Computed values

With rev-vdW-DF2, we obtain for a two-dimensional structure of GeSb2S4 (remark: doubtful: the gap is so narrow that the bands may be crossed or inverted) a calculated min. direct gap of 0.409 eV.
Calculations on a sheet of BiSbSeTe2 with PBE+D3(BJ) yield a calculated min. direct gap of 0.992 eV.